DFT results

The (1 1 0) surface plane of GaCo₄Sc₅ (P4/mmm) (t_film = 8.8 Å) was studied in PBEsol, where its magnetization M equals 0.0 μ_B/atom. A neutral Au-on-Ga antisite (Au_Ga) in GaAuSc (P6₃/mmc) (36-atom supercell, elemental reference states) was studied in BEEF-vdW (remark: doubtful: it includes the strain energy of another functional's geometry), where its E_f equals 0.3 eV. A neutral Ir-on-Si antisite (Ir_Si) in IrTiSi (Pnma) (24-atom supercell, elemental reference states) was studied in r²SCAN, where its E_f equals 2.2 eV. In8PAs3Sb4 (Pmm2) was studied in r²SCAN, where its a equals 4.467 Å, its cell parameter along the b axis equals 4.468 Å and its c lattice constant equals 25.16 Å.